DFT results

hybrid DFT (HSE06) gives a Ge atom (bonded to 1 Si at 2.50 Å and 2 Ge at 2.54 to 2.56 Å; 0.0 Å from the defect's centre; 0.1 Å into the Si0.25Ge0.75 from the interface) at a Ge dangling bond (backed by two Ge and one Si) (charge -1; 0.1 Å into the Si0.25Ge0.75 from the interface) in a stack of SiO₂ on strain-relaxed Si₀.₂₅Ge₀.₇₅(001) (remark: one small model of the interface; the alloy is an ordered stand-in) a Ge IAO charge (ground state) of -0.24 e.